Calculated properties

| Compound | Case | Method | Remark | Result |
|---|---|---|---|---|
| gas-phase dissociative ionization e⁻ + AsH2(OMe) → AsH2⁺ + OCH3 + 2 e⁻ | - | PBE0-D3(BJ)//ωB97X-D3(BJ) | not checked against measurements | 0 K thermochemical limit for the reaction 12.15 eV |
| clean Cu(111) surface | surface Cu atom (bonded to 9 Cu, and to C of the adsorbate; level with the adsorbate-free surface's top heavy atom; one of 3 alike) beside reacted W(CO)6 (split into C5O5W (on Cu) and CO (on Cu)), coverage 1.14 × 10¹⁴ cm⁻² | PBEsol ΔSCF on r2SCAN+rVV10 geometries | its lab check passed, but had no case like this; other products may be lower | copper 2p3/2 electron binding energy below the Fermi level after calibration against a single experimental peak 933.01 eV; binding energy offset of the copper 2p3/2 photoemission peak from the substrate's own peak 0.20 eV |